Simulation summary

## Mn impurity at the bcc-Mo Σ19(116)[1-10] STGB, one solute atom per 0.61 nm²
RPBE results
remark: only its sign in r2SCAN was checked against measurements
Δ(2γ_int) per solute atom in the Rice-Wang model, solute at its most stable site on either fracture surface (negative = embrittling): 0.02 eV

## Hf at the coincidence interface of Cu(111) with bcc Ta(110), one solute atom per 0.78 nm², matched at 14:10 surface cells, rotated by 10.2°, Ta strained by 3.1% and -2.7%
RPBE results
remark: the same calculation in r2SCAN missed its lab check; an idealized interface, with no sites tried inside the Ta; the conductor would break within itself first
free-surface minus interface segregation energy per solute atom (Rice-Wang, negative = embrittling), with the solute on the Ta fracture surface: 1.07 eV

## F at the Σ3 (112)[1-10] symmetric tilt grain boundary in bcc W, one solute atom per 0.74 nm²
GGA-PBEsol results
remark: only its sign in r2SCAN was checked against measurements
Δ(2γ_int) per solute atom in the Rice-Wang model, solute at its most stable site on either fracture surface (negative = embrittling): -5.91 eV

## Ru at the Σ13 (431)[-111] symmetric tilt grain boundary in fcc Cu, one solute atom per 0.98 nm²
r²SCAN results
remark: only its sign was checked against measurements
solute-induced change in the work of separation per solute atom in the Rice-Wang model, solute staying where cleavage leaves it (negative = embrittling): 0.53 eV
change in the Griffith work of interfacial separation due to the solute (solute left at the site where cleavage finds it): 0.09 J/m2

## B substituting for Si at the metastable form of the coincidence interface of tetragonal MoSi2(110) with O-terminated α-quartz SiO2(0001), one solute atom per 1.59 nm², matched at 9:7 surface cells, rotated by 19°, SiO2 strained by 4.4% and 4%
RPBE results
remark: the same calculation in r2SCAN missed its lab check; an idealized interface, with no sites tried inside the SiO2; the partner has distorted; the clean interface may be only metastable; a lower, rearranged form isn't counted; the conductor would break within itself first; the fracture surfaces are metastable; the bare oxygen-rich face may have a lower form
ΔW_sep per solute atom (Rice-Wang), solute on the MoSi₂ fracture surface, negative for embrittlement: 0.07 eV

## interfacial nitrogen interstitial in coincidence-matched Al₃Sc(111)/Ru(0001), one solute atom per 0.87 nm², matched at 3:13 surface cells, rotated by 16.1°, Ru strained by 2.7% and 2.7%
RPBE results
remark: the same calculation in r2SCAN missed its lab check; an idealized interface, with no sites tried inside the Ru; the conductor would break within itself first
ΔW_sep per solute atom (Rice-Wang), solute on the Al₃Sc fracture surface, negative for embrittlement: 0.00 eV

## Co at the Σ5 (210)[001] symmetric tilt grain boundary in fcc Rh, one solute atom per 0.81 nm²
r²SCAN results
remark: only its sign was checked against measurements; the host has moments that may be an artifact
Δ(2γ_int) per solute atom in the Rice-Wang model, solute at its most stable site on either fracture surface (negative = embrittling): -0.17 eV
areal change in separation energy caused by the solute, for the most favorable site on either fracture surface: -0.03 J/m2

## Ta at the Σ13 (31-40)[0001] symmetric tilt grain boundary in hcp Ru, one solute atom per 0.83 nm²
RPBE results
remark: only its sign in r2SCAN was checked against measurements; the host has moments that may be an artifact
solute-induced change in the work of separation per solute atom in the Rice-Wang model, solute staying where cleavage leaves it (negative = embrittling): 0.58 eV

## interstitial fluorine at the coincidence boundary between NiAl(110) and the Ta-terminated (0001) surface of WC-type TaN, one solute atom per 1.51 nm², matched at 13:20 surface cells, rotated by 16.1°, TaN strained by 1.5% and -0.6%
r²SCAN results
remark: this method missed its lab check; an idealized interface, with no sites tried inside the TaN; the host has moments that may be an artifact; the conductor would break within itself first
ΔW_sep per solute atom (Rice-Wang), solute on the TaN fracture surface, negative for embrittlement: -3.83 eV
change in interfacial work of separation ΔW_sep per area, solute on the TaN side after fracture: -0.41 J/m2

## interstitial oxygen at the (011) twin boundary in C54 TiSi₂, one solute atom per 1.13 nm², with a the shortest axis and c the longest
RPBE results
remark: not checked against measurements
Δ(2γ_int) per solute atom in the Rice-Wang model, solute at its most stable site on either fracture surface (negative = embrittling): -2.96 eV

## H segregant at the Σ11 (113)[1-10] STGB in fcc Ir, one solute atom per 0.86 nm²
RPBE results
remark: only its sign in r2SCAN was checked against measurements
Δ(2γ_int) per solute atom in the Rice-Wang model, solute at its most stable site on either fracture surface (negative = embrittling): -1.32 eV

## interfacial carbon interstitial in coincidence-matched RuAl(110)/Ti(0001), one solute atom per 1.26 nm², matched at 10:18 surface cells, rotated by 5.3°, Ti strained by -2.2% and -4.2%
r²SCAN results
remark: this method missed its lab check; an idealized interface, with no sites tried inside the Ti; a lower, rearranged form isn't counted; the conductor would break within itself first
ΔW_sep per solute atom (Rice-Wang), solute on the RuAl fracture surface, negative for embrittlement: 0.54 eV
change in interfacial work of separation ΔW_sep per area, solute on the RuAl side after fracture: 0.07 J/m2

## interstitial N at the coincidence interface of Pnma NiSi(010) with two sheets of graphene, one solute atom per 1.13 nm², matched at 4:21 surface cells, rotated by 12.6°, graphene strained by 2.4% and 1%
rev-vdW-DF2 results
remark: the same calculation in r2SCAN missed its lab check; an idealized interface, with no sites tried inside the graphene
Rice–Wang ΔW_sep per solute atom (solute on the graphene fracture surface, < 0 if embrittling): 5.19 eV

## B on the Si site at the (111) twin boundary in MnP-type NiSi, one solute atom per 1.14 nm²
RPBE results
remark: not checked against measurements; the cut leaves faces that lie above the crystal's plain ones
Δ(2γ_int) per solute atom in the Rice-Wang model, solute at its most stable site on either fracture surface (negative = embrittling): -0.10 eV

## aluminum at the coincidence-lattice interface of copper (111) with the tantalum-terminated (0001) face of WC-type TaN, one solute atom per 0.66 nm², matched at 4:3 surface cells, rotated by 30°, TaN strained by -0.6% and -0.6%
RPBE results
remark: the same calculation in r2SCAN missed its lab check; an idealized interface, with no sites tried inside the TaN; the conductor would break within itself first
ΔW_sep per solute atom (Rice-Wang), solute on the TaN fracture surface, negative for embrittlement: 0.53 eV

## S-doped Cu(111)/bilayer graphene coincidence interface, one solute atom per 0.66 nm², matched at 12:13 surface cells, rotated by 16.1°, graphene strained by -1.5% and -1.5%
r2SCAN+rVV10 results
remark: the same calculation in r2SCAN missed its lab check; an idealized interface, with no sites tried inside the graphene
free-surface minus interface segregation energy per solute atom (Rice-Wang, negative = embrittling), with the solute on the Cu fracture surface: -0.66 eV
W_sep(segregated) − W_sep(clean), solute on the Cu free surface: -0.16 J/m2

## hydrogen interstitial at the coincident-site interface joining B20 CoSi(001) to the N-terminated TiN(111) face, one solute atom per 1.15 nm², matched at 6:15 surface cells, rotated by 0°, TiN strained by 1.5% and -2.4%
GGA-PBEsol results
remark: the same calculation in r2SCAN missed its lab check; an idealized interface, with no sites tried inside the TiN; the interface was relaxed in a higher electronic state
ΔW_sep per solute atom (Rice-Wang), solute on the TiN fracture surface, negative for embrittlement: -1.36 eV

## B interstitial at the coincidence-lattice interface between tetragonal WSi₂(110) and Si-terminated 3C-SiC(111), one solute atom per 0.71 nm², matched at 4:9 surface cells, rotated by 0.2°, SiC strained by -1.7% and -2.5%
r²SCAN results
remark: this method missed its lab check; an idealized interface, with no sites tried inside the SiC
ΔW_sep per solute atom (Rice-Wang), solute on the WSi₂ fracture surface, negative for embrittlement: -0.17 eV
change in interfacial work of separation ΔW_sep per area, solute on the WSi₂ side after fracture: -0.04 J/m2

## chlorine segregated at the Ru(0001)∥Si-terminated 3C-SiC(111) coincidence interface, one solute atom per 0.76 nm², matched at 4:3 surface cells, rotated by 30°, SiC strained by 1.4% and 1.4%
RPBE results
remark: the same calculation in r2SCAN missed its lab check; an idealized interface, with no sites tried inside the SiC; includes a transfer of charge that parted faces wouldn't have
ΔW_sep per solute atom (Rice-Wang), solute on the SiC fracture surface, negative for embrittlement: -5.14 eV

## Cu substituting for Ru at the coincidence interface of RuAl(110) with N-terminated TiN(111), one solute atom per 1.64 nm², matched at 13:21 surface cells, rotated by 11.3°, TiN strained by 1.7% and -1.2%
r²SCAN results
remark: this method missed its lab check; an idealized interface, with no sites tried inside the TiN; the host has moments that may be an artifact
ΔW_sep per solute atom (Rice-Wang), solute on the RuAl fracture surface, negative for embrittlement: -0.03 eV
change in interfacial work of separation ΔW_sep per area, solute on the RuAl side after fracture: 0.00 J/m2

## phosphorus at the coincidence-lattice interface of rhodium (111) with the (0001) face of β-phase Si₃N₄, one solute atom per 1.56 nm², matched at 25:3 surface cells, rotated by 30°, Si3N4 strained by 2% and 2%
RPBE results
remark: the same calculation in r2SCAN missed its lab check; an idealized interface, with no sites tried inside the Si3N4; includes a transfer of charge that parted faces wouldn't have
ΔW_sep per solute atom (Rice-Wang), solute on the Si₃N₄ fracture surface, negative for embrittlement: 1.83 eV

## interfacial O in coherently matched Ir(111)/Ru(0001), one solute atom per 0.77 nm², matched at 1:1 surface cells, rotated by 0°, Ru strained by 0.5% and 0.5%
RPBE results
remark: the same calculation in r2SCAN missed its lab check; an idealized interface, with no sites tried inside the Ru; the conductor would break within itself first
free-surface minus interface segregation energy per solute atom (Rice-Wang, negative = embrittling), with the solute on the Ir fracture surface: -2.98 eV

## N segregant at the O-terminated Ir(111)/SiO₂(0001) coincidence interface (SiO₂ as α-quartz), one solute atom per 0.83 nm², matched at 13:4 surface cells, rotated by 13.9°, SiO2 strained by -0.4% and -0.4%
GGA-PBEsol results
remark: the same calculation in r2SCAN missed its lab check; an idealized interface, with no sites tried inside the SiO2; the partner has distorted; the fracture surfaces are metastable; the bare oxygen-rich face may have a lower form
free-surface minus interface segregation energy per solute atom (Rice-Wang, negative = embrittling), with the solute on the Ir fracture surface: -1.18 eV

## P replacing Mo at the (103)[010] STGB in C11b MoSi₂, one solute atom per 0.99 nm²
RPBE results
remark: not checked against measurements
Δ(2γ_int) per solute atom in the Rice-Wang model, solute at its most stable site on either fracture surface (negative = embrittling): -3.06 eV

## Cl at the Ir/TiN coincidence phase boundary with (111) planes facing each other and Ti-terminated TiN, one solute atom per 1.02 nm², matched at 16:13 surface cells, rotated by 13.9°, TiN strained by 0.8% and 0.8%
RPBE results
remark: the same calculation in r2SCAN missed its lab check; an idealized interface, with no sites tried inside the TiN; the conductor would break within itself first
free-surface minus interface segregation energy per solute atom (Rice-Wang, negative = embrittling), with the solute on the Ir fracture surface: -4.42 eV

## S occupying Si sites at the coincidence-lattice interface of tetragonal MoSi₂(110) against N-terminated TiN(111), one solute atom per 0.71 nm², matched at 4:9 surface cells, rotated by 0.1°, TiN strained by 0.9% and 0.6%
GGA-PBEsol results
remark: the same calculation in r2SCAN missed its lab check; an idealized interface, with no sites tried inside the TiN; the fracture surfaces are metastable
ΔW_sep per solute atom (Rice-Wang), solute on the MoSi₂ fracture surface, negative for embrittlement: -2.16 eV

## Mn at the coincidence-type interphase boundary between (111)-oriented Cu and (0001)-oriented, Ta-terminated trigonal Ta₂N, one solute atom per 0.72 nm², matched at 13:9 surface cells, rotated by 13.9°, Ta2N strained by -1.2% and -1.2%
RPBE results
remark: the same calculation in r2SCAN missed its lab check; an idealized interface, with no sites tried inside the Ta2N; the conductor would break within itself first
free-surface minus interface segregation energy per solute atom (Rice-Wang, negative = embrittling), with the solute on the Cu fracture surface: 0.18 eV

## tin at the coincidence-lattice interface of copper (111) with the (0001) face of β-phase Si₃N₄, one solute atom per 0.50 nm², matched at 9:1 surface cells, rotated by 0°, Si3N4 strained by -0.3% and -0.3%
r²SCAN results
remark: this method missed its lab check; an idealized interface, with no sites tried inside the Si3N4; the conductor would break within itself first; the fracture surfaces are metastable
free-surface minus interface segregation energy per solute atom (Rice-Wang, negative = embrittling), with the solute on the Cu fracture surface: -1.23 eV
W_sep(segregated) − W_sep(clean), solute on the Cu free surface: -0.40 J/m2

## Cl substituting for Al at the metastable form of the coincidence interface of NiAl(110) with N-terminated wurtzite AlN(000-1), one solute atom per 0.93 nm², matched at 8:11 surface cells, rotated by 12.4°, AlN strained by 3.7% and -2.7%
GGA-PBEsol results
remark: the same calculation in r2SCAN missed its lab check; an idealized interface, with no sites tried inside the AlN; the clean interface may be only metastable; the conductor would break within itself first; the fracture surfaces are metastable
ΔW_sep per solute atom (Rice-Wang), solute on the NiAl fracture surface, negative for embrittlement: -2.70 eV

## chlorine at the coincidence-lattice interface of molybdenum (110) with the tantalum-terminated (0001) face of WC-type TaN, one solute atom per 1.05 nm², matched at 15:14 surface cells, rotated by 0.4°, TaN strained by 1.4% and -0.7%
r²SCAN results
remark: this method missed its lab check; an idealized interface, with no sites tried inside the TaN; the host has moments that may be an artifact
ΔW_sep per solute atom (Rice-Wang), solute on the TaN fracture surface, negative for embrittlement: -6.43 eV
change in interfacial work of separation ΔW_sep per area, solute on the TaN side after fracture: -0.98 J/m2

## Y substituting for Al at the (10-14) twin boundary in corundum Al2O3, charge 0, one solute atom per 0.67 nm²
DD-PBE0 results
remark: not checked against measurements; the fracture surfaces are metastable
Δ(2γ_int) per solute atom in the Rice-Wang model, solute at its most stable site on either fracture surface (negative = embrittling): -1.09 eV

## silver segregated at the Cu(111)∥Ti(0001) coincidence interface, one solute atom per 0.66 nm², matched at 4:3 surface cells, rotated by 30°, Ti strained by -0.6% and -0.6%
r²SCAN results
remark: this method missed its lab check; an idealized interface, with no sites tried inside the Ti; the conductor would break within itself first
free-surface minus interface segregation energy per solute atom (Rice-Wang, negative = embrittling), with the solute on the Ti fracture surface: -0.48 eV
W_sep(segregated) − W_sep(clean), solute on the Ti free surface: -0.12 J/m2